First-principles data

rhombohedral Li₇TaO₆ (R3), [112̄0]–[11̄00] shear strain: +3%
functional: PET-MAD-S 1.6+D3(BJ) (machine-learned potential)
strain energy: 1.452 meV/atom
shearing stress: 1.713 GPa

BaNbP2O8 (P-3m1), +3.38% shear strain between [0001] and [1-100]
functional: r2SCAN meta-GGA
strain energy: 1.834 meV/atom
shearing stress: 1.178 GPa

monoclinic Cu2SiS3 (Cc), +3% biaxial strain in the (001) plane
functional: PET-OMat-S+D3(BJ) (machine-learned potential)
strain energy: 15.48 meV/atom
mean in-plane stress σ∥ (positive = tensile): 4.743 GPa

monoclinic Ga₂B₃N₅ (Cm), +1.5% biaxial strain parallel to (010), zero out-of-plane strain
functional: DFT (PBEsol)
strain energy: 7.713 meV/atom
mean in-plane stress σ∥ (positive = tensile): 10.57 GPa

In3AlGaPAs4 (C2), -1.5% biaxial strain in the (100) plane
functional: r2SCAN meta-GGA
strain energy: 3.693 meV/atom
mean in-plane stress σ∥ (positive = tensile): -1.535 GPa

BaSr2Ti3O9 (P4/mmm), +1% biaxial strain in the (100) plane
functional: LDA+U
strain energy: 3.007 meV/atom
mean in-plane stress σ∥ (positive = tensile): 3.949 GPa

orthorhombic ZrCo₅NiGe₆ (Cmm2), (010) biaxial strain, ε = -2%
functional: r2SCAN meta-GGA
remark: doubtful: two programs disagree under PBEsol
strain energy: -4.721 meV/atom

trigonal In₅GaP₃Sb₃ (P3m1), uniaxial strain ∥ [0001]: -1.2%
functional: PET-MAD-S 1.6 (machine-learned potential)
strain energy: 1.169 meV/atom
stress along the uniaxial loading direction (positive for tension): -1.067 GPa

pyrochlore-type La₂Zr₂O₇, (111) biaxial strain, ε = +2.4%
functional: DFT (PBEsol)
strain energy: 15.17 meV/atom
mean in-plane stress σ∥ (positive = tensile): 6.924 GPa

hexagonal NaBeAs (P6₃/mmc), (101̄0) biaxial strain, ε = -1%
functional: DFT-LDA
strain energy: 1.331 meV/atom
mean in-plane stress σ∥ (positive = tensile): -1.234 GPa

monoclinic Na₂LiCa₆N₃Se₃ (C2/m), (100) biaxial strain, ε = -1.5%
functional: DFT (PBEsol)
strain energy: 3.898 meV/atom
mean in-plane stress σ∥ (positive = tensile): -2.151 GPa

tetragonal CrPd₆In (P4/mmm), uniaxial strain ∥ [100]: +0.5%
functional: CHGNet 0.3.0 (machine-learned potential)
strain energy: 0.050 meV/atom
stress along the uniaxial loading direction (positive for tension): 0.224 GPa

LaAuCuGa2 (P4/nmm), -0.5% biaxial strain in the (001) plane
functional: r2SCAN meta-GGA
remark: doubtful
strain energy: 0.406 meV/atom

tetragonal Mg₂ZnSe₂Te (I4̄m2), [100]–[001] shear strain: +2.25%
functional: PET-MAD-S 1.6 (machine-learned potential)
strain energy: 1.298 meV/atom
shearing stress: 0.620 GPa

monoclinic Ag₂ZnSiSSe₃ (Cm), (001) biaxial strain, ε = +2.4%
functional: PET-OMAD-S (machine-learned potential)
strain energy: 6.557 meV/atom
mean in-plane stress σ∥ (positive = tensile): 1.972 GPa

orthorhombic CdSr₂RhO₅ (Immm), -2.25% biaxial strain parallel to (001), zero out-of-plane strain
functional: MACE-MPA-0 (machine-learned potential)
strain energy: 11.14 meV/atom
mean in-plane stress σ∥ (positive = tensile): -5.831 GPa

Hg3Zn5S6Te2 (P3m1), -0.5% uniaxial strain along [0001]
functional: Stillinger-Weber (force field)
strain energy: 0.167 meV/atom
stress along the uniaxial loading direction (positive for tension): -0.448 GPa

trigonal MgCdZn₄Se₆ (P3m1), uniaxial [11̄00] strain of -2.25%, laterally clamped
functional: PET-OMat-S+D3(BJ) (machine-learned potential)
strain energy: 3.551 meV/atom
stress along the uniaxial loading direction (positive for tension): -2.112 GPa

cubic Ta₃Os (Pm3̄n), uniaxial strain ∥ [110]: +1.5%
functional: MACE-MPA-0 (machine-learned potential)
strain energy: 2.418 meV/atom
stress along the uniaxial loading direction (positive for tension): 3.031 GPa

monoclinic Ti₃Se₄ (C2/m), [010]–[001] shear strain: +1.2%
functional: PET-OMat-S (machine-learned potential)
strain energy: 0.365 meV/atom
shearing stress: 0.494 GPa

rhombohedral PbSnO₃ (R3̄), uniaxial [11̄00] strain of +4.5%, laterally clamped
functional: SevenNet-l3i5 (machine-learned potential)
strain energy: 14.13 meV/atom
stress along the uniaxial loading direction (positive for tension): 5.591 GPa

In2MnZnF6 (Fm-3m), -2% uniaxial strain along [110]
functional: MACE-MPA-0 (machine-learned potential)
strain energy: 1.446 meV/atom
stress along the uniaxial loading direction (positive for tension): -1.495 GPa

tetragonal Li₄UO₅ (I4/m), +2.25% biaxial strain parallel to (001), zero out-of-plane strain
functional: rev-vdW-DF2
strain energy: 4.559 meV/atom
mean in-plane stress σ∥ (positive = tensile): 3.509 GPa

orthorhombic TaCoAg (Cmcm), uniaxial strain ∥ [010]: -1.6%
functional: EAM (force field)
remark: doubtful: it relaxed to a cell whose proportions differ from the given one's by over 8%
strain energy: 1.357 meV/atom
stress along the uniaxial loading direction (positive for tension): -1.806 GPa

Ge₂S₃Te, freestanding sheet, in-plane εxx = εyy = +1.6%
functional: r2SCAN meta-GGA
remark: doubtful
strain energy: 5.518 meV/atom

BaCuO2 (Cmmm), +1.6% uniaxial strain along [010], other dimensions held
functional: HSE12s
strain energy: 3.125 meV/atom
stress along the uniaxial loading direction (positive for tension): 4.088 GPa

Al2InAs3 (Cmc21), +1.5% uniaxial strain along [001]
functional: DFT (PBEsol)
strain energy: 1.972 meV/atom
stress along the uniaxial loading direction (positive for tension): 1.789 GPa

L12 TiPd₃, uniaxial strain ∥ [111]: -1.2%
functional: EAM (force field)
strain energy: 1.045 meV/atom
stress along the uniaxial loading direction (positive for tension): -1.786 GPa

tetragonal SiSn (I4̄), (001) biaxial strain, ε = -0.8%
functional: GFN1-xTB (tight binding)
strain energy: 0.628 meV/atom
mean in-plane stress σ∥ (positive = tensile): -0.445 GPa

monoclinic Pd₈AuGe₂ (C2/m), +3% biaxial strain parallel to (001), zero out-of-plane strain
functional: DFT (PBEsol)
remark: doubtful: two programs disagree under PBEsol
strain energy: 27.80 meV/atom

antiperovskite Ba₃SnO (Pm3̄m), (001) biaxial strain, ε = -3%
functional: DFT (PBEsol)
strain energy: 16.96 meV/atom
mean in-plane stress σ∥ (positive = tensile): -3.095 GPa

GeSiO4 (I41md), +1.5% biaxial strain in the (001) plane
functional: rigid-ion Morse (force field)
strain energy: 5.280 meV/atom
mean in-plane stress σ∥ (positive = tensile): 6.097 GPa